formula & space group & case & theory & remark & lowest stable charge [e] \\
\hline
Pb2ZrTiO6 & R3m & W on Pb's site, on the 3a site with 9 O neighbours at a mean 2.77 Å & hybrid DFT (HSE06) & a charge may not be stable; a further charge may be stable & -4 \\
zincblende AlSb & - & bismuth substituting for aluminum & DD-RSH-CAM & - & 0.00 \\
CdI2-type HfS₂ & - & K incorporated on the Hf sublattice (KHf) & DD-RSH-CAM & a lower state may be missing & -3 \\
ordered Ga₀.₂₅Al₀.₇₅P & No. 215 & Sn incorporated on the P sublattice (SnP), chemically ordered alloy & r2SCAN with HSE06 band edges & this method missed its lab check & -1 \\
cubic Y₂O₃ & - & In incorporated on the Y sublattice (InY), at the 8a Wyckoff position with 6 O nearest neighbours, average distance 2.28 Å & hybrid DFT (HSE06) & a further charge may be stable & -2 \\
ordered AlSb₀.₅As₀.₅ & No. 115 & interstitial Ru (Ruᵢ), chemically ordered alloy & DD-RSH-CAM & a lower state may be missing; this method missed its lab check & 0.00 \\
Bi3 Sb1 Te6 & No. 166 & Sn incorporated on the Te sublattice (SnTe), ordered alloy, 3-fold Bi-coordinated 6c site, mean host bond length 3.07 Å & r2SCAN+rVV10 with HSE06 band edges & a further charge may be stable; this method missed its lab check & -2 \\
ordered Sc₀.₁₂₅Al₀.₈₇₅N & No. 8 & Bi incorporated on the Sc sublattice (BiSc), chemically ordered alloy & hybrid DFT (HSE06) & a charge may not be stable & -2 \\
monoclinic HfO₂ & No. 14 & interstitial Mo (Moᵢ) & r2SCAN with HSE06 band edges & a lower state may be missing & -2 \\
fluorite CaF₂ & - & Pb incorporated on the Ca sublattice (PbCa) & r2SCAN with HSE06 band edges & a charge may not be stable; a further charge may be stable & -4 \\
3R-MoS2 & R3m & Au on Mo's site & DD-RSH-CAM & a charge may not be stable & -2 \\
Dy2O3 & Ia-3 & Pb on Dy's site, on the 8a site with 6 O neighbours at a mean 2.28 Å & DD-RSH-CAM & a charge may not be stable; this method missed its lab check & -3 \\
GaAl7N8 & Cm & Au on Al's site, an ordered alloy, on the 2a site with 4 N neighbours at a mean 1.90 Å & r2SCAN with HSE06 band edges & - & -2 \\
ordered AlSb₀.₁₂₅As₀.₈₇₅ & No. 216 & Re incorporated on the Al sublattice (ReAl), site 16e of an ordered alloy, neighbours 3×As and 1×Sb, ⟨d⟩ = 2.49 Å & r2SCAN with HSE06 band edges & - & 0.00 \\
C1 N4 Si2 & No. 41 & Zn incorporated on the C sublattice (ZnC) & hybrid DFT (HSE06) & - & -2 \\
ordered In₀.₅Al₀.₅P & No. 115 & Si incorporated on the P sublattice (SiP) & r2SCAN with HSE06 band edges & this method missed its lab check & -1 \\